PBEsol predicts that Mn₂GeSe₄ (space group I4̄2m) (-0.8% uniaxial deformation along [001]) has a lattice constant a of 5.546 Å, a lattice constant c of 10.90 Å, a density of 4.935 g/cm³, a mean distance to the nearest neighbour of 2.410 Å, a shortest distance from Ge to its first shell of neighbours of 2.395 Å and a longest distance from Ge to its first shell of neighbours of 2.395 Å. Measurements on unstrained Mn2GeSe4 (orthorhombic) find a density of 5.062 g/cm³ (X-ray density from lattice parameters).